DFT results

cubic LiCu2Si (lithium copper silicide) (space group Fm-3m, #225), (110)-oriented surface, thickness t = 6.0 Å by rMS-RPBEl (remark: doubtful: it includes the strain energy of another functional's geometry) => surface formation energy 1.1 J/m²
tetragonal CaRuO4 (calcium ruthenium oxide) (space group I41, #80) by HISS => calculated ε(lowest unoccupied) − ε(highest occupied) 2.947 eV, maximum local spin moment 1.036 μB
monoclinic Ba4SiGeO8 (space group Pm, #6) by LDA (remark: doubtful: it includes the strain energy of another functional's geometry) => Ba2SiO4–Ba2GeO4 mixing energy (P21/m endmembers as reference) 6.586 meV per atom
rhombohedral barium metatitanate (space group R3m, #160), Cr_Ti defect, 25% Cr substitution by LC-ωPBE (remark: doubtful) => calculated widest gap in the density of states around EF 8.232 eV [experimental value: BaTiO3 (P4mm): band gap = 3.2 eV (undoped)]
triclinic In3Al3PAs5 (space group P1, #1) by r2SCAN => a 4.141 Å, cell length b 8.263 Å, c-axis lattice parameter 9.263 Å
tetragonal intermetallic Mg4Pt5Cu (110) (space group P4/mmm, #123), thickness t = 8.3 Å by N12 (remark: doubtful) => electronic density of states near the Fermi level (within about 0.2 eV) 0.344 states/eV per atom
MgScCu2 (space group P63/mmc), (10-10) surface, 7.6 Å film by PET-OMat-S (machine-learned potential) => surface formation energy 1.5 J/m²
triclinic NaScAsPO7 (space group P1, #1) by HSE06 => effective mass of electrons 0.67 m_e
tetragonal intermetallic Ta8Sn (100) (space group I4/mmm, #139), thickness t = 4.9 Å by PBEsol => E_vac − EF 3.7 eV
orthorhombic intermetallic Ba3Pd2Ga2 (100) (space group Immm, #71), thickness t = 8.7 Å by r2SCAN => E_vac − EF 2.6 eV
rhombohedral Ga5PAs3Sb (space group R3m, #160) by PET-OMat-S (machine-learned potential) => second-order elastic constant C44 32.94 GPa, Poisson's ratio (Voigt–Reuss–Hill average) 0.241, Vickers hardness HV from an empirical formula 5.444 GPa, isotropic aggregate VP 4.623 km/s, aggregate shear-wave velocity VS 2.702 km/s, elastic-constant Debye temperature TD 307.5 K
hexagonal Y2Cu2Te (yttrium copper telluride) (space group P-6m2, #187), Ni_Cu defect (site 2 of 2), 1 out of 12 by r2SCAN => a 4.119 Å, c-axis lattice parameter 7.855 Å, mean distance between the dopant and its 3 nearest neighbours 2.373 Å, relative change in volume per atom -0.362 %
tetragonal AgCu2Cl4 (silver copper chloride) (space group P-42m, #111), V_Ag^{0} defect, 28-atom supercell, elemental reference states by r2SCAN => energy of formation 0.8 eV
D024 TiPt3 (0001) (space group P63/mmc, #194), thickness t = 11.2 Å by r2SCAN+D3(BJ)-ATM+SOC => surface formation energy 2.2 J/m²
tetragonal intermetallic Mg12AuIn3 (space group P4/mmm, #123), Au_Mg^{0} defect (site 2 of 5), 32-atom supercell, elemental reference states by PBEsol => energy of formation -0.7 eV
IrPt (space group P4/nmm), (100) surface, 8.2 Å film by r2SCAN => E_vac − EF 5.2 eV
trigonal Pb5CdS6 (lead cadmium sulfide) (space group P-3m1, #164) by LDA => direction-averaged hole mass mh (harmonic mean) 0.206 m_e
tetragonal cobalt(II) chromite (space group I41/amd, #141), Cu_Co defect, 1 out of 4 by PBEsol => cell spin magnetic moment 14 μB, maximum local spin moment 2.677 μB
orthorhombic intermetallic LaPtGa2Al (space group Imm2, #44) by PBEsol => formation energy per atom -0.9 eV per atom
tetragonal actinium oxybromide (100) (space group P4/nmm, #129), thickness t = 8.5 Å by r2SCAN+D3(BJ)-ATM => electron affinity 1.3 eV
triclinic Be2GeSiAsP3 (space group P1, #1) by r2SCAN => formation energy per atom -0.4 eV per atom
rhombohedral RbNbCl6 (rubidium niobium chloride) (space group R-3m, #166) by HSE12s => calculated bandgap 3.3 eV
cubic intermetallic DyCu4In (space group F-43m, #216) by MS-B86bl => electronic density of states near the Fermi level (within about 0.4 eV) 0.899 states/eV per atom, spin polarization ratio near the Fermi energy -74.40 %, maximum local spin moment 4.649 μB
Sr3Fe3Si2NbO14 (space group P321), Ge substituting for Si, 1 in 6 by BLYP (remark: not the ground state) => cell spin magnetic moment 45 μB, maximum local spin moment 3.911 μB